the CF₃-loss channel giving rearranged [La(CF₃)]⁻ in gas-phase DEA to La(CF₃)₂ was studied in PBE0-D3(BJ)//ωB97X-D3(BJ) (remark: not checked against measurements; the neutral has a lower form), where its thermochemical threshold at 0 K equals 0.41 eV.